Calculated properties

Q: What does PBEsol give for a (11-20) slab of Cd2MgS3 [P3m1] (8.2 Å film)?
A: The electron affinity (EA) is 4.08 eV.

Q: What does PBEsol give for arsenic on the tellurium site (site 5 of 5) in In3GaGeTe5 [C2] (1 in 15)?
A: The electronic density of states near the Fermi level (within about 0.4 eV) is 0.382 states/eV per atom.